Computed values

ZnTe (F-43m), antiphase boundary on (110), after sliding sideways from the ideal structure, under 2% tensile biaxial strain in the plane by DFT (r2SCAN) => dilatation normal to the fault plane 0.138 Å
NH* dissociation to H* and N* on the Ir(111) surface by r2SCAN+rVV10//rev-vdW-DF2 (remark: the same calculation in rev-vdW-DF2 missed its lab check) => reaction barrier measured from the adsorbed reactant 1.21 eV
threefold-coordinated Ga atom with one dangling bond and three N neighbours, near the interface between Si3N4 and the polar faces of GaN, 0.6 Å into the GaN from interface 1, the Ga face, (0001), of GaN against Si3N4, total charge +1, reaction: Ga-H + H on an anion → bare Ga + H2 by HISS (remark: one path at one site in one model; not checked against measurements) => barrier for the forward reaction 0.46 eV, reverse barrier 1.11 eV, reaction energy ΔE_r (E_FS − E_IS) -0.65 eV
scandium-doped ZrO2 in the polar Pca2_1 phase, Sc on 6.25% of cation sites with compensating V_O on 1.56% of O sites, (111) film at -2% biaxial strain, one quasi-random Zr30Sc2O63 cell by HSE06 on r2SCAN+rVV10 geometries (remark: not checked against measurements) => calculated band gap E_g (counting any defect levels) 4.89 eV
amorphous SiO2 with 4.1 OH/nm², reaction [C6H4N3]* + HfCp(NMe2)3 → NMe2* + [C6H4N3]Hf(C5H5)(NMe2)2 (HfCp(NMe2)3 = (cyclopentadienyl)tris(dimethylamido)hafnium) at a full inhibitor layer of benzotriazole (bound by benzotriazole + OH* → C6H4N3* + H2O; 2.1 per nm²), 1.45 nm² cell by rev-vdW-DF2//r2SCAN+rVV10 (remark: not checked against measurements; one patch of a glass that a learned potential made; the slab has a lower form) => energy change of reaction from isolated reactants to adsorbed products -1.24 eV
otherwise clean GaN(10-10), reaction NH3(g) + H* → NH2* + H2(g) (exchange with a surface group; the molecule's H atom bonds to the surface group's H atom, and the rest of the molecule stays on the surface) at a surface Ga atom, 1.32 nm² cell by rev-vdW-DF2//r2SCAN+rVV10 (remark: not checked against measurements) => activation energy from the adsorbed state 1.75 eV, ΔE_TS with reactants at infinite separation as reference 0.18 eV, activation energy of the reverse reaction starting from the adsorbed products 0.56 eV
a single Ir adatom at a close-packed step of Rh(100) by transition-state theory on r2SCAN+rVV10 with PBEsol's prefactor (remark: this method missed its lab check on barriers; the program warned about an electronic state; the slab's magnetism may be an artefact) => k_terrace per path for hopping (T = 25 °C) 2.5e-09 s⁻¹, k_terrace per path for hopping (T = 100 °C) 4.1e-05 s⁻¹, k_terrace per path for hopping (T = 250 °C) 2.5 s⁻¹, k_terrace per path for hopping (T = 400 °C) 1100 s⁻¹
gaseous IrF(CO)⁺, doublet, cation of: carbonylfluoroiridium by r2SCAN-D4//ωB97X-D3(BJ) => electronic energy of the quartet relative to the doublet 0.31 eV
vapor-phase elimination of atomic Cl from TaH2Cl3 to give TaH2Cl2 by ωB97M-V//ωB97X-D3(BJ) (remark: not checked against measurements) => bond dissociation energy (BDE) at 0 K 4.07 eV
ScF3(100) at its sixfold site, reaction Sc* + 3 F* + 2 HI(g) → Sc vacancy + ScFI2(g) + 2 HF(g) at a top Sc atom (originally bonded to 6 F), 1.62 nm² cell by rev-vdW-DF2//r2SCAN+rVV10 (remark: r2SCAN+rVV10 missed its lab check on which materials etch; includes a rearrangement of the surface; the vacancy's form may be peculiar to r2SCAN+rVV10) => overall reaction energy per atom removed 4.87 eV
amorphous InGaZnO4, In atom (with a share of the trapped electrons; neighbours O at 2.14 and 2.33 Å; nearest metal Zn at 3.24 Å; 2.86 Å from the defect) at interstitial H (charge -1; as a hydroxyl; nearest metals Ga at 2.3 Å, In at 2.8 Å, In at 2.9 Å, In at 3.2 Å and In at 3.3 Å) by r2SCAN ΔSCF (remark: not checked against measurements; a learned potential made the glass; it may ionize in a larger cell; metals trap two of the electrons, and in HSE06 such forms are almost never as stable as charge +1; without the cell's charged background, about 0.2 eV higher per unit of positive charge) => In 3d core-level binding energy shift relative to the In average in the defect-free film -0.74 eV
second transition state in the aqueous oxidation of the Si-C bond of Si(OSiH3)3-CH3 (a cluster model of a low-k organosilicate) by H2SO5, 3 further explicit waters, etchant at 1 mol/L, its parts already together, multistep oxidation; at this point: C-O forms, Si-C breaks, O-O breaks and H transfer by B3LYP-D4/C-PCM => internuclear distance of the scissile Si–C bond to the leaving group 1.979 Å, magnitude of the imaginary frequency ν‡ 550 cm^-1
gas-phase reaction BMe2F → BMe2 + F by ωB97M-V//PBE0-D3(BJ) (remark: not checked against measurements) => reaction enthalpy for bond cleavage at 298 K 712.9 kJ mol⁻¹, ΔG_r at 298 K and 1 bar 670 kJ mol⁻¹, ΔG_r at 500 K and 1 bar 639 kJ mol⁻¹, ΔG_r at 700 K and 1 bar 608 kJ mol⁻¹
solid C12H27S3Sb (SMILES CC(C)(C)[S][Sb]([S]C(C)(C)C)[S]C(C)(C)C), molecular crystal, space group P63, 2 formula units per primitive cell, an ordered model of a disordered crystal by rev-vdW-DF2 => density 1.477 g cm⁻³, lattice constant a 10.369 Å, lattice constant c 9.401 Å
monoclinic Rh4Al13 (#12) by rev-vdW-DF2 => ω_max (no LO–TO splitting) 446 cm^-1, phonon zero-point energy 0.041 eV per atom, S_vib at 298 K per mole of formula units 470.7 J/(mol K)
diamond (C), F interstitial defect (F_i), neutral, 1 unpaired electron, 1e20 defects/cm³ by PBEsol (partly with r2SCAN force constants) + T-matrix and Boltzmann transport (remark: the same calculation in r2SCAN missed its lab check; leaves out scattering by the defect's spin or reorientation; from a small supercell, whose images affect the defect strongly; rough, as an atom is too loosely held to be harmonic) => κ_lat at 300 K with defect-induced IFC changes alone (defect mass set to zero) 661 W/mK
2H-MoSe2, Re-on-Mo substitution (Re_Mo) by DD-RSH-CAM (remark: a charge may not be stable) => minimum stable charge state -1 e
cubic LiNi2Si (#225) by RPBE (remark: not checked against measurements) => total Fermi surface area, summed over both spins 46.7 Å⁻², ⟨v_F⟩ 5.85 ×10⁵ m/s, density of states at the Fermi level 0.591 states/(eV atom)
cleavage of the Zr–O bond by H2O2 (O–O bond retained) in water for the ZrF3-OZr(OH)3 cluster model of ZrO2, 3 further explicit waters, etchant at 1 mol/L, a path on which the metal first binds the new group by ωB97M-V/C-PCM//B3LYP-D4 (remark: this method missed its lab check; the change with temperature is unreliable; the metal has fewer neighbors than in many solids, so may react far more easily than its film; the metal may hold too few waters; ωB97M-V's barriers on metals are below measured ones; forms with a further bridge, which can be much lower, were left out) => log₁₀(k_TST/s⁻¹) per bond (80 °C, [etchant] = 1 M) 4.3
clean (110) surface of tungsten, Ru atom (bonded to 4 O) of intact adsorbed RuO4, coverage 0.88 per nm² by RPBE ΔSCF on r2SCAN+rVV10 geometries (remark: its lab check passed, but had no case like this; partly dissociated, with a bond stretched by over 18%; its calibration, in a metal, may not carry over; at best metastable, as a reacted form is lower; less sure for a transition metal in a compound) => binding energy of the Ru 3d5/2 photoemission line (zero at the Fermi level, calibrated using one measured line) 280.69 eV
gaseous As(NH2)3, name: triaminoarsine by binary-encounter-Bethe (BEB) theory on Hartree-Fock orbitals with an ωB97M-V threshold (remark: not checked against measurements) => total EI cross section (70 eV) 11.2 Å², total EI cross section (100 eV) 10.9 Å², total EI cross section (200 eV) 8.68 Å², total EI cross section (500 eV) 5.10 Å², total EI cross section (1000 eV) 3.09 Å²
H/Si(100)-(2×1) (1 ML, one H per dimer atom), C atom (in C12H30HfN3; bonded to 3 H and C; one of 6 alike) of the adsorbed product of the step Si-H* + Hf(NEt2)4 → Si-Hf(NEt2)3* + HNEt2, coverage 0.85 per nm² by HSE06 ΔSCF on r2SCAN+rVV10 geometries (remark: its lab check passed, but had no case like this; the product may have lower forms) => C 1s BE (vs. E_vac of the adsorbate-free surface, one-point calibration to experiment) 289.87 eV
gaseous W(C2Me2)(CO)4, name: (2-butyne)tetracarbonyltungsten by ωB97M-V//ωB97X-D3(BJ) => C 2p weight in the excess-electron MO of the relaxed anion 41 %, W 5d weight in the excess-electron MO of the relaxed anion 29 %, O 2p weight in the excess-electron MO of the relaxed anion 18 %, C 2s weight in the excess-electron MO of the relaxed anion 5 %, proportion of the additional electron's orbital in the relaxed negative ion not described by the free atoms' occupied shells 5 %, root-mean-square (RMS) radius of the orbital occupied by the extra electron in the geometry-optimized anion 2.3 Å
gas-phase reaction Al(CH3)Br2 → Al(CH3)Br + Br by a collision-limit estimate on ωB97M(2)//PBE0-D3(BJ) with Lindemann falloff (remark: not checked against measurements) => decadic logarithm of the maximum rate coefficient in s⁻¹ at 300 °C in 100 Pa of N2 -21.7